First-principles data

A lattice P atom given an initial recoil energy in InP in F-43m (bonded to 4 In, 144-atom cell at 0 K, kicked about 3° off [110], 33° from pointing at a bonded neighbour, on a line that passes 0.2 Å from the P atom 4.2 Å ahead, one trajectory after a recoil of 17.2 eV) was studied in PBEsol on r2SCAN geometries (remark: not checked against measurements), where its stored defect energy after relaxation equals 4.72 eV.

A lattice Ga atom given an initial recoil energy in ordered In<sub>0.5</sub>Ga<sub>0.5</sub>As (CuAu-ordered zinc blende structure, bonded to 4 As, 144-atom cell at 0 K, kicked along [-0.61 -1 0.69], 12° from pointing at a bonded neighbour, on a line that passes 0.5 Å from the As atom 2.4 Å ahead, one trajectory after a recoil of 15.7 eV) was studied in r2SCAN (remark: not checked against measurements), where its stored defect energy after relaxation equals 5.38 eV.

A lattice O atom given an initial recoil energy in InGaZnO<sub>4</sub> (layered, Ga/Zn-ordered structure, axes b < a < c, bonded to 1 Ga and 3 In, 182-atom cell at 0 K, kicked about 3° off [010], 43° from pointing at a bonded neighbour, on a line that passes 0.2 Å from the O atom 3.3 Å ahead, one trajectory after a recoil of 15.7 eV) was studied in HSE06 on r2SCAN geometries (remark: not checked against measurements; may depend on the k-points and the cell's size), where its stored defect energy after relaxation equals 6.28 eV.

A recoiling N atom in BN in F-43m (bonded to 4 B, 184-atom cell at 0 K, kicked about 3° off [100], 52° from pointing at a bonded neighbour, on a line that passes 0.2 Å from the N atom 3.6 Å ahead, one trajectory after a recoil of 29.7 eV) was studied in RPBE on r2SCAN geometries (remark: not checked against measurements), where its stored defect energy after relaxation equals 15.26 eV.

A recoiling Al atom in AlF3 (α-AlF3 structure, bonded to 6 F, 176-atom cell at 0 K, kicked about 3° off [10-10], 40° from pointing at a bonded neighbour, on a line that passes 1.1 Å from the F atom 1.4 Å ahead) was studied in r2SCAN molecular dynamics (remark: not checked against measurements), where its total formation energy of the relaxed defects left by a recoil of 81 eV equals 7.59 eV and its total formation energy of the relaxed defects left by a recoil of 88.7 eV equals 11.89 eV.

Within r2SCAN, a lattice W atom given an initial recoil energy in WS<sub>2</sub> (2H polytype, bonded to 6 S, 150-atom cell at 0 K, at r2SCAN+rVV10's lattice, kicked about 3° off the line of one of its bonds, towards that neighbour, 3° from pointing at a bonded neighbour, 130° from the c axis, on a line that passes 0.1 Å from the S atom 2.4 Å ahead, one trajectory after a recoil of 27.1 eV) (remark: not checked against measurements) is found to have a stored defect energy after relaxation of 14.67 eV.

A recoiling N atom in Si3N4 (β-Si3N4 structure, on a threefold axis, bonded to 3 Si, 182-atom cell at 0 K, kicked about 3° off the line of one of its bonds, towards that neighbour, 3° from pointing at a bonded neighbour, 87° from the c axis, on a line that passes 0.1 Å from the Si atom 1.7 Å ahead, one trajectory after a recoil of 51.4 eV) was studied in PBEsol on r2SCAN geometries (remark: not checked against measurements), where its stored defect energy after relaxation equals 5.68 eV.